1. free pair of neutral hafnium atoms, lowest electronic state found, relative to the separate atoms: scalar-relativistic ωB97M-V (remark: not checked against measurements; lacks spin-orbit coupling, which matters here) interaction energy ΔE_int at 1.8 Å 4.546 eV, interaction energy ΔE_int at 2 Å 0.327 eV, interaction energy ΔE_int at 2.2 Å -1.174 eV